optB86b-vdW predicts that orthorhombic PbSe (lead selenide) (space group Cmcm, #63) has a barrier to sliding of 3.85 meV/Å² and a barrier to sliding, at the harder gap if there are two of 3.85 meV/Å².
optB88-vdW gives trigonal CaAu(BF4)F6 (space group P3, #143) a barrier to sliding of 1.08 meV/Å² and a barrier to sliding, at the harder gap if there are two of 1.08 meV/Å².
r²SCAN+rVV10 gives orthorhombic Ho2Te5 (space group Cmcm, #63) a barrier to sliding of 4.00 meV/Å² and a barrier to sliding, at the harder gap if there are two of 4.00 meV/Å².
r²SCAN+rVV10 gives rhombohedral Ge3Te4 (space group R-3m, #166) a barrier to sliding of 1.68 meV/Å² and a barrier to sliding, at the harder gap if there are two of 1.68 meV/Å².
r²SCAN+rVV10 predicts that hexagonal ZrTe2 (zirconium ditelluride) (space group P6_3mc, #186) has a barrier to sliding of 1.39 meV/Å² and a barrier to sliding, at the harder gap if there are two of 1.39 meV/Å².
r²SCAN+D4 gives rhombohedral Bi2Te3 (space group R-3m) a barrier to sliding of 2.35 meV/Å² and a barrier to sliding, at the harder gap if there are two of 2.35 meV/Å².